DFT results

* Zn3S2Se (space group P3m1, trigonal), -1.5% (0001) biaxial strain: PBEsol mean atomic volume 20 Å³/atom
* Ru7Pt3 (space group Amm2), +2.4% uniaxial strain along [001]: PBEsol mean atomic volume 14 Å³/atom